Computed values

crystal	system	theory	remark	core-level Ru 3d5/2 binding energy (from the Fermi level, calibrated to one measured line) [eV]	core-level Ru 3d5/2 binding-energy shift (relative to the substrate's own line) [eV]	initial-state part of the Ru 3d5/2 shift (relative to the substrate's own line) [eV]	final-state (screening) part of the Ru 3d5/2 shift (relative to the substrate's own line) [eV]
bare Ru(0001)	surface Ru atom (bonded to 9 Ru, and to S of the adsorbate; 0.1 Å above the adsorbate-free surface's top heavy atom; one of 2 alike) beside reacted SF4 (split into F3S (on Ru) and F (on Ru)), coverage 0.99 per nm²	r2SCAN ΔSCF on r2SCAN+rVV10 geometries	its lab check passed, but had no case like this; other products may be lower	279.70	-0.30	-0.33	0.03